Calculated properties

r2SCAN meta-GGA run on Cd4MgY2 (space group C2/m, No. 12) finished: volume = 24.2 Å^3/atom
rMS-RPBEl run on rock-salt thorium(IV) carbide(001) surface (space group Fm-3m, No. 225), slab thickness = 10.6 Å finished: workfunction = 2.67 eV
r2SCAN meta-GGA run on Cu2Ga4VZr (space group P4mm, No. 99) (remark: doubtful: the cells may be in different spin or electronic states, so their differences needn't come from the stated change) finished: unit cell dimension c = 8.389 Å
r2SCAN meta-GGA run on Mo2Ta5 (space group R-3m, No. 166), Zr-for-Ta substitution (next to 4 Mo and 10 Ta), Zr doping level: 2.5% finished: lattice parameter a = 4.627 Å, unit cell dimension c = 19.61 Å, ⟨dNN⟩ (dopant site, 14-fold coordination) = 3.038 Å, relative change in volume per atom = 0.402 %
r2SCAN meta-GGA run on HfMgNiZn (space group F-43m, No. 216) finished: calculated VBM–CBM gap = 0.00 eV
HSE06 hybrid DFT run on Hf2NNiZn(100) surface (space group P4/nmm, No. 129), slab thickness = 8.5 Å finished: DOS within ~0.2 eV of EF = 0.271 states/eV per atom
DFT-LDA run on Ag4Al3Cu4GaTi4 (space group P-43m, No. 215) (remark: doubtful: it includes the strain energy of another functional's geometry) finished: E_form = -0.16 eV atom⁻¹
r2SCAN meta-GGA run on ZrPd2Sb (space group P63/mmc), (10-10) surface, 11.5 Å film finished: workfunction = 3.82 eV
r2SCAN meta-GGA run on Ag2Al3CuW2 (space group P4mm, No. 99), Ti-for-W substitution (next to 4 Ag, 4 Al and 4 Cu), 1 in every 8 substituted finished: DOS within ~0.4 eV of EF = 0.587 states/eV per atom
DFT (PBEsol) run on LuBiO4 (space group P2/c) finished: smallest interatomic separation = 2.051 Å
r2SCAN meta-GGA run on BGeNaO4 (space group I-4, No. 82), Zn-for-Na substitution, 1 in every 8 substituted finished: lattice parameter a = 4.794 Å, unit cell dimension c = 6.919 Å, ⟨dNN⟩ (dopant site, 4-fold coordination) = 2.137 Å, relative change in volume per atom = -0.279 %
HSE06 hybrid DFT run on CuCrO2 (space group Cmcm), neutral O vacancy, 32-atom cell finished: calculated largest eigenvalue gap in the neighborhood of the Fermi level = 2.475 eV, calculated E_LUMO − E_HOMO = 2.475 eV, net spin magnetization integrated over the cell = 0.000 μ_B, maximum spin magnetic moment on a single atom = 2.646 μ_B [measured: undoped CuCrO2 (R-3m): band gap 3.2 eV]
r2SCAN meta-GGA run on In2Ga2BAs5 (space group Cm), (010) surface, 4.0 Å film finished: calculated minimum direct energy gap = 1.755 eV
DFT (PBEsol) run on N2YZr(110) surface (space group P4/mmm, No. 123), slab thickness = 7.0 Å finished: workfunction = 2.01 eV
rev-vdW-DF2 run on AlGa4InS3Te3 (space group Cm, No. 8) finished: volume = 26.2 Å^3/atom
rigid-ion Morse (force field) run on manganese metatitanate(001) surface (space group Pnma, No. 62), slab thickness = 10.2 Å (remark: not the ground state) finished: surface energy per unit area = 1.72 J m⁻²